A N-on-O substitution paired with an O vacancy defect in monoclinic HfO2 in P21/c (O sites: CN = 4 to Hf, d_avg = 2.20 Å, and CN = 3 to Hf, d_avg = 2.08 Å, M = 1 μB (q = +2), 0 μB (q = +1), metastable at q = +2) was studied in DD-r2SCAN (remark: one charge is never the lowest (negative U); the host also self-traps holes; such values missed their lab check), where its vertical emission energy if radiative (hole capture at charge +1) equals 0.13 eV and its vertical photoionization energy (hole release from charge +2) equals 2.67 eV.

Within harmonic transition-state theory on r2SCAN+rVV10//rev-vdW-DF2, adsorbed Co(CH2CHCH2)(CO)3 splitting into adsorbed Co(CO)3 and adsorbed CH2CHCH2 on the Si-terminated (111) facet of CoSi2, precovered with 5.4 CH3 nm⁻² (slab cell with a surface area of 1.49 nm²) (remark: the same calculation in rev-vdW-DF2 missed its lab check on clean surfaces' barriers; the surface itself rearranges; the barrier may be far too high, as the path may not begin at the reactant's lowest pose; a lower path may have been missed; may be too fast, as any rise to the separated fragments isn't counted) is found to have a log10 of the forward rate constant in s⁻¹ (200 °C) of -6.2, a log10 of the forward rate constant in s⁻¹ (300 °C) of -2.3 and a log10 of the forward rate constant in s⁻¹ (400 °C) of 0.5.

Within ωB97M-V/SMD//B3LYP-D4, In–As bond cleavage in In(OH)2(H2O)-AsH2 (a cluster model of InAs) by HF2⁻ in aqueous solution (3 additional explicit water molecules, 1 M etchant, pathway in which the metal first binds the incoming group) (remark: this method missed its lab check; the vibrations don't confirm a saddle; includes the metal's uptake of water; the metal may hold too few waters) is found to have an electronic energy of the fourth transition state relative to the separated reactants (In-As breaks) of -50.8 kJ/mol.

Within PBEsol, zinc blende Al0.67Sc0.33N with Mg on 4.17% of the cation sites and Hf on 4.17% of the cation sites (stress-free, one quasi-random Al28Sc16Hf2Mg2N48 cell) (remark: not checked against measurements) is found to have an energy relative to the wurtzite phase of 116.7 meV per formula unit.

Within RPBE//rev-vdW-DF2, HfH(NH2)F on the Hf/N-terminated (100) surface of HfN (remark: the same calculation in rev-vdW-DF2 missed its lab check) is found to have a formation energy (against Hf(s), HF(g), NH3(g) and H2(g)) of -2.99 eV.

Within BEEF-vdW on rev-vdW-DF2 geometries, an ordered monolayer of the carboxylic acid C13H26O2 (R-COOH → RCOO* + ½ H2, R = dodecyl) on bare θ-TaN(0001), ending in Ta (surface density 4.48 molecules per nm², 1 in each cell) (remark: not checked against measurements; the uncoated surface has a lower, rebuilt form; a carboxylate has bent over, and binds through its carbon too) is found to have a reaction energy per molecule (from the uncoated surface and the gas, negative if favourable) of -3.23 eV.

the gas-phase dissociative ionization e⁻ + TeCl(OSiMe3) → TeCl + OSiMe3⁺ (rearranged) + 2 e⁻ was studied in ωB97M-V//ωB97X-D3(BJ) (remark: not checked against measurements), where its thermochemical threshold energy at 0 K equals 8.74 eV.

Within harmonic transition-state theory on rev-vdW-DF2, the reaction (CH3)2NNH2* → N(CH3)2* + NH2* on Ir(111) precovered with 1.9 (Cp) per nm² (1.61 nm² cell) (remark: this method missed its lab check on clean surfaces' barriers; the layer has a lower arrangement that the search missed; any barrier to entering the layer is left out; may be too fast, as any rise to the separated fragments isn't counted) is found to have a log10 of the reaction probability per collision from the gas (300 °C, if the layer doesn't block it) of 0.0.

Within r2SCAN+rVV10, layered hexagonal (held flat) Zn0.67Mg0.33O with Ca on 4.17% of the cation sites (stress-free, one quasi-random Zn30Mg16Ca2O48 cell) is found to have an effective coordination number of Zn of 4.6, a mean bond length of Zn of 2.040 Å, an effective coordination number of Mg of 4.8, a mean bond length of Mg of 2.034 Å, an effective coordination number of Ca of 5.0 and a mean bond length of Ca of 2.209 Å.

The reaction Sn-O + H2O → Sn-OH + H-O of one molecule with one Sn-O bond in ZnSnO3 in non-crystalline form (at one 2.15 Å bond between the attacked Sn (bonded to 6 O) and the leaving O (bonded to 2 Sn and 1 Zn, at 102° and 103° to the bond), selected for its low transition state) was studied in r2SCAN+rVV10 (remark: not checked against measurements; a learned potential made the glass; other bonds change too; the search is unsure in glasses with a metal), where its energy of the molecule beside the bond before it reacts (relative to the free gas and the empty glass) equals -0.52 eV.

A Ga atom (bonded to 4 O; 3.55 Å from the defect) at an O vacancy holding one H (charge -1; as H on metal; the missing O was bonded to 2 In and 1 Ga; nearest metals Ga at 1.5 Å, In at 2.0 Å, In at 2.6 Å, In at 3.2 Å and Ga at 3.2 Å) in amorphous indium-gallium oxide (2:1 In:Ga) was studied in r2SCAN (remark: not checked against measurements; a learned potential made the glass; it may ionize in a larger cell; metals trap two of the electrons, and in HSE06 such forms are almost never as stable as charge +1; without the cell's charged background, about 0.2 eV higher per unit of positive charge; with the core hole its sign may differ), where its initial-state Ga 1s binding-energy shift (relative to its element's mean in the defect-free film) equals 0.39 eV and its initial-state Ga 1s binding-energy shift (relative to the same atom without the defect) equals 0.07 eV.

The reaction O-GaEt2* + H → O-GaEt(CH2CH2)* + H2 (hydrogen abstraction by a radical; following O-H* + GaEt3 → O-GaEt2* + C2H6; the grafted Ga is bonded to one O and one OH of the surface) on α-cristobalite SiO2(101) with 4.9 single silanols per nm² (1.63 nm² cell) was studied in RPBE//r2SCAN+rVV10 (remark: not checked against measurements), where its activation barrier (from the adsorbed state) equals 0.07 eV, its transition-state energy (relative to the separated reactants) equals 0.16 eV, its reverse barrier (from the adsorbed products) equals 0.52 eV and its overall barrier (largest rise from any state to a later one, desorption included) equals 0.16 eV.

Within r2SCAN with HSE06 band edges, a Re-on-Zn substitution in orthorhombic ordered Mg0.5Zn0.5O in Pmc21 (ordered alloy, at the chemical-potential limit that minimizes the defect formation energy, μ_Re = 0 eV and μ_Zn = -0.82 eV referenced to the elements) (remark: the host itself is unstable; the chemical potentials are unsure; the defect may not keep this charge in a larger cell; an unsure finite-size correction; not checked against measurements) is found to have a formation energy with Fermi level at valence band top (charge +5) of -3.23 eV.

Within ωB97M-V//ωB97X-D3(BJ), the gas-phase dissociative ionization e⁻ + Y(OH)(OiPr)2 → Y(OiPr)2⁺ + OH + 2 e⁻ (remark: not checked against measurements) is found to have a thermochemical threshold energy at 0 K of 10.60 eV.

Within r2SCAN, a hydroxyl's O at interstitial H (charge -1; with two electrons trapped on metals) in amorphous In-Ga-Zn-O (In:Ga:Zn = 1:1:2) (remark: such values missed their lab check; a learned potential made the glass; most sites may ionize in a larger cell; some sites aren't minima in HSE06; most sites include a lasting rearrangement of the glass; most sites are probably less stable than at charge +1) is found to have a size of the quadrupole coupling C_Q of ¹⁷O (mean over the 12 sites where it's bonded to 1 In and 2 Zn) of 5.37 MHz and a size of the quadrupole coupling C_Q of ¹⁷O (mean over the 4 sites where it's bonded to 3 Zn) of 4.73 MHz.

CH3CHOH(ads) on C2H5-precovered Ru(0001) with a C2H5 areal density of 4.9 × 10^14 cm⁻² (slab cell with a surface area of 1.02 nm²) was studied in r2SCAN+rVV10//rev-vdW-DF2 (remark: the same calculation in rev-vdW-DF2 missed its lab check on clean surfaces; the layer has a lower arrangement that the search missed; the search may have missed a lower arrangement of the layer), where its formation energy (against CH4(g), H2O(g) and H2(g)) equals 1.79 eV and its change in adsorption energy from the clean surface (positive if weaker) equals 0.55 eV.

An ordered monolayer of the thiol C12H26S (R-SH → RS* + ½ H2, R = dodecyl) on bare tetragonal W2N(001), of the β-Mo2N type (surface density 3.64 molecules per nm², 2 in each cell) was studied in rev-vdW-DF2 (remark: this kind of calculation missed its lab check), where its monolayer thickness (from the uncoated surface's top atom to the molecules', not counting H) equals 11.5 Å.

Sr on Zr's site in monoclinic ZrO2 in P21/c (charge -1, spin 1/2, about C1 symmetry, nucleus: Zr with 7 O at 1.98 to 2.34 Å, 2.11 Å from the atom with the most spin) was studied in PBEsol on HSE06 geometries (remark: this charge is never the stable one; the isotropic part is numerically unsure by about 3 MHz; the isotropic part lacks core polarization), where its isotropic ⁹¹Zr hyperfine coupling a equals 9.68 MHz.

Within RPBE//r2SCAN+rVV10, the etch step O3(g) → O (on 1 S) + O2 (near the surface, with no covalent bond to it) (O3 breaking its O-O bond) on monolayer WS2 (1.39 nm² cell) (remark: not checked against measurements) is found to have an adsorption energy before reaction (negative if bound) of 0.10 eV.

Within PBEsol, a CuInP2S6-type monolayer of AgInP2Se6 (in a form with no polar shift, on the polar form's lattice) (remark: not checked against measurements; it has no polar well) is found to have an energy relative to the polar form of 0.0 meV per 10-atom cell.

Within r2SCAN on HSE06 geometries, a La-on-Al substitution paired with an Y-on-Al substitution in α-Al2O3 in R-3c (charge -1, spin 1/2, about C1 symmetry, nucleus: Al with 6 O at 1.83 to 2.01 Å, 2.98 Å from the atom with the most spin) is found to have a quadrupole coupling eQVzz/h of ²⁷Al of -4.26 MHz and a net spin on the atom (in its Voronoi cell) of 0.003 electrons.

Within PBEsol on rescaled r2SCAN geometries, a free-standing 1.78 nm thick (110) film of ZrN in Fm-3m (11 atomic layers) (remark: this method missed its lab check on elements' work functions) is found to have a work function of 3.31 eV.

Within r2SCAN, B3-type AlN with cation-site occupancies of 8.33% Zn and 8.33% Sn (zero external stress, random alloy modelled by one Al40Zn4Sn4N48 SQS) (remark: not checked against measurements) is found to have a lattice constant a of 4.434 Å.

Within r2SCAN with semicore states, an In atom (bonded to 6 O at 2.12 to 2.33 Å) in amorphous In2O3 (defect-free, quenched sample 5) (remark: such values missed their lab check, which had only other elements; a learned potential made the glass) is found to have a quadrupole coupling C_Q of ¹¹⁵In of 131 MHz.